Simulation summary

At the LAK on r2SCAN geometries level, heavily germanium-doped BP (F-43m, 1.3×10²¹ dopant atoms/cm³ on 3.12% of the phosphorus sites) (periodic array of neutral dopants, at the undoped r2SCAN lattice, no spin-orbit coupling) (remark: not checked against measurements) shows a free-hole count per dopant of 1.